DFT results

PBEsol gives KNaZn₂Sb₂ (space group #164) a lowest zone-centre optic mode frequency (negative when imaginary) of 36.90 1/cm.
r²SCAN predicts that Zn₄HgTe₅ (space group #160) has a lowest zone-centre optic mode frequency (negative when imaginary) of 20.83 1/cm.
PET-OMAD-S (machine-learned potential) gives YHfZn₄ (space group #123) a lowest zone-centre optic mode frequency (negative when imaginary) of 73.35 1/cm.
r²SCAN gives Heusler MnCo₂Sn (uniaxial [110] strain of +1.5%) a lowest zone-centre optic mode frequency (negative when imaginary) of 199.1 1/cm.